First-principles data

formula	symmetry	functional	mean first-shell distance at the Ge site [Å]
Ge₂STe₃	Cm	r²SCAN+D3(BJ)	2.256
Ge₄Se₃S	Cm	PBEsol	2.620